Calculations on Cd0.9375Mg0.0625Se/InAs on InAs(110) with HSE06+SOC yield a valence band discontinuity ΔEv (positive if higher in the first layer) of -0.891 eV, a calculated band gap Eg of the first layer of 1.501 eV and a calculated band gap Eg of the second layer of 0.300 eV.

With r2SCAN with HSE06 band edges, we obtain for PdSi on InAlAs2(110) (remark: this method failed a lab check: a barrier's change between two contacts on one III–V crystal; this method failed a lab check: a barrier's change between two nitrides or other such compounds on Si or Ge) an electron barrier height of 0.62 eV and a hole barrier height of 0.74 eV.

With HSE06+SOC, we obtain for the junction between AlAs and In0.125Al0.875As0.9375Sb0.0625, strained to GaAs (001) a conduction band discontinuity ΔEc (positive if higher in the second layer) of 0.013 eV, a valence band discontinuity ΔEv (positive if higher in the first layer) of -0.281 eV, a calculated band gap Eg of the first layer of 1.971 eV and a calculated band gap Eg of the second layer of 1.703 eV.

Calculations on orthorhombic AlGaN2 (010) on cubic Ni (100) with r2SCAN+rVV10 (remark: an idealized interface; this method failed its lab check) yield an inverse interfacial capacitance density at fixed ionic positions of -1.8 m²/F and a clamped-ion EOT penalty of -0.6 Å.

Calculations on β-Al0.25Ga1.75O3/β-Al0.75Ga1.25O3 on β-Al0.75Ga1.25O3(010) with a dielectric-dependent hybrid+SOC yield a conduction band discontinuity ΔEc (positive if higher in the second layer) of 0.556 eV, a calculated band gap Eg of the first layer of 5.424 eV and a calculated band gap Eg of the second layer of 5.973 eV.

With r2SCAN with HSE06 band edges, we obtain for Nb3Pt in contact with BP (001) (remark: this method failed its lab check) an electron barrier height of 0.87 eV and a hole barrier height of 1.08 eV.

With r2SCAN+rVV10 with HSE06 band edges, we obtain for a cubic RuAl (100) contact on cubic Cu3VSe4 (100) (remark: this method failed a lab check: a barrier's change between two metals on one substrate) an electron barrier height of 0.97 eV and a hole barrier height of 0.73 eV.

Calculations on MoRh3 in contact with AlN (000-1) with r²SCAN yield an interface energy of 2.38 J/m2.

With r2SCAN+rVV10, we obtain for orthorhombic BaB2Se6 (001) on cubic SiGe (110) a separation work of 1.02 J/m2, a shortest film–substrate distance of 2.30 Å and an interfacial dipole energy of -0.67 eV.

With r2SCAN+rVV10, we obtain for tetragonal Ga2AsP (112) [zincblende (110)] on cubic GaN (110) a separation work of 1.61 J/m2, a shortest film–substrate distance of 1.93 Å and an interfacial dipole energy of 0.19 eV.

With r2SCAN+rVV10 with HSE06 band edges, we obtain for Ia-3 Gd2O3(110) on R3m RbIO3(11-20) (remark: 4f levels left out) a valence band discontinuity ΔEv (positive if higher in the film) of -0.17 eV and a conduction band discontinuity ΔEc (positive if higher in the film) of 1.63 eV.

With r2SCAN with HSE06 band edges, we obtain for Ti2AlN in contact with GaAs (001) (remark: this method failed a lab check: a barrier's change between two contacts on one III–V crystal; this method failed a lab check: a barrier's change between two nitrides or other such compounds on Si or Ge) an electron barrier height of 0.48 eV and a hole barrier height of 0.75 eV.

Calculations on cubic AlAs (100) on cubic BeTe (100), coincidence cell 2 with r2SCAN+rVV10 with dielectric-dependent hybrid r2SCAN band edges yield a valence band discontinuity ΔEv (positive if higher in the film) of -0.62 eV.

With r2SCAN with HSE06 band edges, we obtain for NbS in contact with AlGaSb2 (110) (remark: this method failed its lab check) an electron barrier height of 0.78 eV and a hole barrier height of 0.06 eV.

With r²SCAN, we obtain for CaGe2 in contact with CdSe (0001) an interface energy of -1.57 J/m2.

With r2SCAN with HSE06 band edges, we obtain for TiGa3 on Si(110) (remark: this method failed its lab check) an electron barrier height of 0.47 eV and a hole barrier height of 0.65 eV.

Calculations on Si-terminated La2SiO5 (010) covered by In (101) with r2SCAN+rVV10 with HSE06 band edges yield an electron barrier height of 1.94 eV.

With r2SCAN with HSE06 band edges, we obtain for ZrB2 in contact with 4H-SiC (0001) (remark: this method failed its lab check) an electron barrier height of 1.09 eV and a hole barrier height of 2.05 eV.

With HSE06+SOC, we obtain for the junction between Hg0.625Mg0.375S0.375Te0.625 and MgTe0.75Se0.25, strained to MgSe0.375Te0.625 (001) a conduction band discontinuity ΔEc (positive if higher in the second layer) of 1.514 eV, a valence band discontinuity ΔEv (positive if higher in the first layer) of 0.521 eV, a calculated band gap Eg of the first layer of 0.798 eV and a calculated band gap Eg of the second layer of 2.833 eV.

With r2SCAN+rVV10 with HSE06 band edges, we obtain for Re(0001) on Sr-ended SrSnO3(010) (orthorhombic perovskite structure) an electron barrier height of 0.04 eV.

Calculations on hexagonal LaBr3 (10-11) on monoclinic V2Se9 (110) with r2SCAN+rVV10 yield a separation work of 0.27 J/m2, a shortest film–substrate distance of 2.93 Å and an interfacial dipole energy of 0.37 eV.

Calculations on tetragonal La2BiO2 (101) on orthorhombic ZrSi (010) with r2SCAN+rVV10 yield a separation work of 1.33 J/m2, a shortest film–substrate distance of 2.64 Å and a work function of the film minus that of the substrate of -1.23 eV.

With HSE06, we obtain for Te substituting for Ge at the NiGe(001)/Ge(001) interface (1.03×10¹⁴ cm⁻²) (remark: the Fermi level reaches a band edge; an idealized interface; the same calculation in r2SCAN failed its lab check) a ΦBn of 0.70 eV and a p-type Schottky barrier height of 0.04 eV.

Calculations on F-43m AlP(110) on C2/c GdNbO4(010) with r2SCAN+rVV10 yield a separation work of 0.93 J/m2, a shortest film–substrate distance of 1.82 Å and an interfacial dipole energy of 1.25 eV.